DFT results

Compound & Space group & Functional & V/N [Å³/atom] \\
\hline
Ti₂TaIr & #40 & PBEsol & 15.7 \\
VNbO₄ & #15 & PBEsol & 9.8 \\